r2SCAN+rVV10 run on Cl-terminated Si(001)-(2×1) except at the reaction site, reaction SbCl3(g) → SbCl2* + Cl* (dissociative adsorption) at the two atoms of one dimer (bare Si and bare Si), surface supercell of 2.36 nm² finished: zero-point correction to the adsorption energy before reaction = 0.01 eV, zero-point correction to the reaction energy (from the separated reactants to the product) = 0.05 eV